{"compound": "B3 Fe7", "space_group": "P6_3mc", "system": "S incorporated on the B sublattice, 1 in 12", "method": "DFT-PBEsol", "substitution energy [eV]": 0.4}